DFT results

the reaction cyclo[C(CHCH3)CHCHCHCH]* → cyclo[C(CCH3)CHCHCHCH]* + H* on Al/Ni-terminated NiAl(110) by harmonic transition-state theory on r2SCAN+rVV10//rev-vdW-DF2 (remark: the same calculation in rev-vdW-DF2 missed its lab check on barriers) => log10 of the forward rate constant in s⁻¹ (200 °C) 2.6, log10 of the forward rate constant in s⁻¹ (300 °C) 4.5, log10 of the forward rate constant in s⁻¹ (400 °C) 5.8, log10 of the backward rate constant in s⁻¹ (300 °C, per site at unit coverages) 7.0, log10 of the reaction probability per collision from the gas (300 °C) -0.4
gaseous CMe⁺, cation of: methylcarbon by ωB97M-V//ωB97X-D3(BJ) => ground-state spin multiplicity 1
HfO₂:Ba (Pca2₁, 3.12% cation-site substitution, 1.56% of O sites vacant for charge balance), stress-free, one quasi-random Hf31BaO63 cell, uniform polarization reversal through the tetragonal structure by PBEsol (remark: not checked against measurements) => switching barrier 77.4 meV per formula unit, energy of the reversed state relative to the start, with the dopants left in place 46.2 meV per formula unit, spontaneous polarization (half the charge switched along c) 49.0 μC/cm²
gas-phase reaction HfCl4 + SiH3OSiOSiH3 → Hf(SiCl(OSiH3)2)Cl3, second reactant: a molecular model of a twofold Si, which is a silylene; surface modeled: silica by PBE0-D3(BJ)//ωB97X-D3(BJ) (remark: not checked against measurements) => transition-state enthalpy at 298 K (relative to the separated reactants, singlet path, step 1 of 2) -58.9 kJ/mol
baddeleyite-type HfO₂, N-H pair (Nᵢ–Hᵢ), charge 0, C1 symmetry, atom: the defect's H, with 1 N and 3 Hf as neighbours by r2SCAN => distance H···O (to the nearest acceptor that the N-H faces) 1.83 Å, distance N···O (to the nearest acceptor that the N-H faces) 2.82 Å, angle N-H···O (to the nearest acceptor that the N-H faces) 164 degrees
Al₅W(101̄0) (P6322 phase) with a clean, flat Al-terminated surface, primitive surface cell by PBEsol + SOC + Boltzmann transport (remark: the same calculation in r2SCAN missed its lab check on pure metals) => diffuseness 1 - p of electron scattering (share of drift momentum lost, 0 if specular) 0.447, added resistivity times thickness per surface of a thick film (averaged over current directions) 24.98 μΩ cm nm, added resistivity times thickness per surface of a thick film (current along [1-210]) 11.60 μΩ cm nm, added resistivity times thickness per surface of a thick film (current along [0001]) 38.43 μΩ cm nm, diffuseness 1 - p of electron scattering (share of drift momentum lost, 0 if specular) (before relaxation) 0.459, added resistivity times thickness per surface of a thick film (if it were fully diffuse) 55.88 μΩ cm nm
baddeleyite (ZrO₂), H-Mg pair (Hᵢ–Mg_Zr), charge -1, C1 symmetry, local vibrational mode: the highest of 2, mainly a stretch of O-H by HSE06 at r2SCAN's lattice (remark: rough, as the stretch pulls hard on its neighbours) => harmonic wavenumber 3403 cm-1
the reactant complex of the gas-phase ligand exchange Zn(CH3)2 + SiH3N(CH3)2 → Zn(N(CH3)2)(CH3) + SiH3CH3, singlet by PBE0-D3(BJ)//ωB97X-D3(BJ) (remark: not checked against measurements) => enthalpy at 298 K relative to the separated reactants -25.6 kJ/mol
bixbyite In2O3 (Ia-3), Mo on In's site, on the In site with 6 O neighbours at a mean 2.19 Å, net spin 1 μB at charge +2 and 2 μB at charge +1, in a metastable form at charge +2 by HISS + one-dimensional multiphonon theory with HSE06 coupling (remark: from an extrapolated curve; other routes probably dominate; such values missed their lab check badly, and real capture can be far faster) => direct multiphonon capture cross-section at 300 K (electron capture at charge +2) 1.4e-14 cm²
β-Si3N4(0001) with 6.0 NH2 and 6.0 NH per nm², F atom (bonded to Si; one of 2 alike) of intact adsorbed SiF2, coverage 0.67 per nm² by r2SCAN ΔSCF on r2SCAN+rVV10 geometries (remark: not checked against measurements; at best metastable, as a reacted form is lower) => core-level F 1s binding-energy shift (relative to F bonded to Si in gaseous SiF2) -3.93 eV, initial-state part of the F 1s shift (relative to F bonded to Si in gaseous SiF2) -2.65 eV, final-state (screening) part of the F 1s shift (relative to F bonded to Si in gaseous SiF2) -1.28 eV
polar orthorhombic (Pca21) ZrO2 with Lu on 3.12% of the cation sites and Nb on 3.12% of the cation sites, stress-free, one quasi-random Zr30LuNbO64 cell, single domain, axis 1 the long one and 3 along the polarization as counted from fluorite by r2SCAN (remark: not checked against measurements) => elastic constant C44 85 GPa, elastic constant C55 82 GPa, elastic constant C66 119 GPa
HCOOH on clean Ru(0001), coverage 0.99 per nm², intact by vdW-DF2 (remark: at best metastable, as a reacted form is lower in r2SCAN+rVV10) => shortest bond from adsorbate O to surface Ru 2.29 Å
gaseous CoCp(CO)(N2), name: carbonyl(cyclopentadienyl)(dinitrogen)cobalt by PBE0-D3(BJ)//ωB97X-D3(BJ) (remark: not checked against measurements; the double hybrid and the other functionals disagree; a ground state's spin is unsure; the ion is at best metastable) => adiabatic electron affinity 0.80 eV
non-crystalline Ga-Zn oxide of metal composition Ga:Zn = 1:1, H atom (neighbours Zn at 1.68 Å (which has 5 O); nearest O at 2.38 and 2.49 Å) with the most spin in its sphere at interstitial H (charge 0; as H on metal; nearest metals Zn at 1.7 Å, Zn at 2.4 Å, Ga at 2.6 Å, Zn at 2.9 Å and Ga at 3.0 Å) by LAK on r2SCAN geometries (remark: a learned potential made the glass; this form is never the stable one in HSE06) => isotropic ¹H hyperfine coupling 904 MHz, principal ¹H hyperfine value (smallest in size) 902 MHz, principal ¹H hyperfine value (middle in size) 904 MHz, principal ¹H hyperfine value (largest in size) 906 MHz
the reaction CH3CH2C* → CH3CHC* + H* on Mo/N-terminated β-Mo2N(001) by RPBE//rev-vdW-DF2 => activation barrier from the adsorbed reactant 0.39 eV
the aqueous cleavage of the Si-O bond of Si(NHSiH3)2(OH)-OSiH3 (a cluster model of silicon oxynitride) by acid hydrolysis with H3O⁺, 3 further explicit waters, etchant at 1 mol/L, associative path by r2SCAN-D4/SMD//B3LYP-D4 (remark: this method missed its lab check) => Gibbs energy of the third intermediate relative to the separated reactants (adduct, 25 °C) 29.3 kJ/mol, Gibbs energy of the fourth transition state relative to the separated reactants (2 H transfers, 25 °C) 49.1 kJ/mol, Gibbs energy of the fourth intermediate relative to the separated reactants (adduct, 25 °C) 45.9 kJ/mol, Gibbs energy of the fifth transition state relative to the separated reactants (Si-O breaks, 25 °C) 58.6 kJ/mol, Gibbs energy of the product complex relative to the separated reactants (25 °C) 10.3 kJ/mol
amorphous mixed oxide of indium, gallium and zinc in the atomic proportions 1:2:1, O atom (bonded to 3 In and 1 Zn; 2.97 Å from the defect) at interstitial H (charge +1; as a hydroxyl; nearest metals Zn at 2.4 Å, Ga at 2.4 Å, In at 2.4 Å, Ga at 2.8 Å and In at 2.8 Å) by r2SCAN (remark: not checked against measurements; a learned potential made the glass; without the cell's charged background, about 0.2 eV higher per unit of positive charge; with the core hole its sign may differ) => initial-state O 1s binding-energy shift (relative to its element's mean in the defect-free film) 0.27 eV, initial-state O 1s binding-energy shift (relative to the same atom without the defect) -0.01 eV
zinc-blende GeSi (F-43m), Sn on Ge's site, ordered model, neutral, 1e20 defects/cm³ by HSE06 (partly with r2SCAN force constants) + T-matrix and Boltzmann transport (remark: the same calculation in r2SCAN missed its lab check; the real, disordered material conducts heat much less well) => mean phonon-defect scattering rate from the force-constant change alone (0.5 THz) 0.00071 ns⁻¹, mean phonon-defect scattering rate from the force-constant change alone (1 THz) 0.011 ns⁻¹, mean phonon-defect scattering rate from the force-constant change alone (1.5 THz) 0.066 ns⁻¹, mean phonon-defect scattering rate from the force-constant change alone (2 THz) 0.36 ns⁻¹, mean phonon-defect scattering rate from the force-constant change alone (3 THz) 12 ns⁻¹, mean phonon-defect scattering rate from the force-constant change alone (4 THz) 8.8 ns⁻¹
perovskite SrTiO₃:Sc,Nb (1 Sc_Ti + 1 Nb_Ti per 4 f.u.), lowest arrangement found, stress-free, space group P1, pseudocubic axes a ≤ b ≤ c by r2SCAN+rVV10 (remark: not checked against measurements; functionals disagree on how polar it is; omits the quantum motion that keeps real SrTiO3 non-polar; includes local shifts around the defects) => mean polar displacement of Ti along a 0.058 Å, mean polar displacement of Ti along b 0.059 Å, mean polar displacement of Ti along c 0.004 Å
Si, O-S pair (Oᵢ–S_Si), charge 0, Cs symmetry by r2SCAN => mean distance from O to 2 Si neighbours (for the defect's O, 64-site cell, one k-point) 1.671 Å, mean distance from S to 2 Si neighbours (for the defect's S, 64-site cell, one k-point) 2.214 Å, net spin moment 0 μB
trimethyl(pyrrolidino)silane adsorbed on Co(0001), with a full layer of H in fcc hollows, coverage 1.19 per nm², intact by r2SCAN+rVV10 (remark: not checked against measurements) => adsorption energy (negative if bound) -0.73 eV
a single Cu adatom on bare RuO2(110) by transition-state theory on rev-vdW-DF2 (remark: the same calculation in r2SCAN+rVV10 missed its lab check on barriers) => rate per path of hopping in the easiest direction (25 °C) 4.2e+07 s⁻¹, rate per path of hopping in the easiest direction (100 °C) 3.9e+08 s⁻¹, rate per path of hopping in the easiest direction (250 °C) 4.9e+09 s⁻¹, rate per path of hopping in the easiest direction (400 °C) 2e+10 s⁻¹
an O vacancy in amorphous InGaZnO4, Fermi level at the conduction band minimum, against ½O2 by HISS (remark: a learned potential made the glass; not checked against measurements) => standard deviation over samples of the lowest formation energy plus long-range migration barrier (charge +2) 0.18 eV
Ir (Fm-3m), free-standing 3.11 nm thick (111) film, 14 atomic layers, with 7.8 H atoms/nm² adsorbed in an ordered layer on the top face, 300 K, current along [10-1] by PBEsol on rescaled r2SCAN geometries (remark: not checked against measurements) => ballistic conductance per width 60.0 G₀/nm, ballistic conductance per cross-sectional area 1.50 ×10¹⁵ S/m², ratio to the bulk's ballistic conductance per area 0.735, ratio to the bulk's conductivity (at the same constant relaxation time) 0.552, ratio to the clean film's ballistic conductance (along the same crystal direction) 0.855
Nb (Im-3m), free-standing 0.94 nm thick (110) film, 4 atomic layers, 300 K, current along [1-1-1] by PBEsol on rescaled r2SCAN geometries (remark: not checked against measurements) => ballistic conductance per width 16.3 G₀/nm, ballistic conductance per cross-sectional area 1.36 ×10¹⁵ S/m², ratio to the bulk's ballistic conductance per area 0.711, ratio to the bulk's conductivity (at the same constant relaxation time) 0.599
wurtzite Al0.67Sc0.33N with Mg on 8.33% of the cation sites and Ti on 8.33% of the cation sites, stress-free, one quasi-random Al24Sc16Ti4Mg4N48 cell, single domain by HSE06 (remark: not checked against measurements) => elastic constant C11 292 GPa, elastic constant C12 151 GPa, elastic constant C13 134 GPa, elastic constant C33 148 GPa, elastic constant C44 106 GPa
Ag solute at the Σ13 (431)/[1̄11] symmetrical tilt grain boundary of bcc Mo, substituting for Mo 3.5 Å from the boundary plane, one solute atom per 1.01 nm² by r2SCAN (remark: this method missed its lab check) => segregation energy from a substitutional site in bulk Mo (negative if bound) -0.06 eV
gas-phase reaction TaF4(NHtBu) → TaF4 + NHtBu by CCSD(T)//PBE0-D3(BJ) (remark: not checked against measurements) => bond dissociation enthalpy at 298 K 394.3 kJ/mol
YPd₅Al₂ (No. 139), r2SCAN structure by LAK + Boltzmann transport with a constant relaxation time (remark: the same calculation in r2SCAN missed its lab check on Hall coefficients for a constant mean free path; the mean Hall coefficient's sign depends on the scattering that is assumed; so anisotropic that a polycrystal's value can lie far from the mean) => ordinary weak-field Hall coefficient at 295 K (negative if electron-like) (field along a) -5.75 ×10⁻¹⁰ m³/C, ordinary weak-field Hall coefficient at 295 K (negative if electron-like) (field along c) 0.773 ×10⁻¹⁰ m³/C, ordinary weak-field Hall coefficient at 295 K (negative if electron-like) (averaged over directions) -3.57 ×10⁻¹⁰ m³/C
Pt single atom on pristine 1T-phase HfS₂ monolayer, free-standing by HSE06+rVV10 on r2SCAN+rVV10 geometries (remark: the same calculation in r2SCAN+rVV10 missed its lab check; may not be converged) => energy relative to the free atom (at the transition state for passing through) -1.99 eV
F-adsorbed Al(100) (θ = 25.1 F/nm², initially adsorbate-free surface), removal of one surface atom as AlF(g), 1.27 nm² cell by RPBE//r2SCAN+rVV10 (remark: not checked against measurements; a rebuilt layer, which a real surface needn't reach; an upper bound) => removal energy (at the easiest site found, with any ligands taken from the surface) 3.35 eV
amorphous mixed oxide of indium, gallium and zinc in the atomic proportions 4:2:3, O atom (bonded to 3 In and 1 Zn at 1.99 to 2.26 Å), defect-free, quenched sample 2 by r2SCAN (remark: such values missed their lab check; a learned potential made the glass) => quadrupole coupling C_Q of ¹⁷O 2.23 MHz, field-gradient asymmetry η 0.60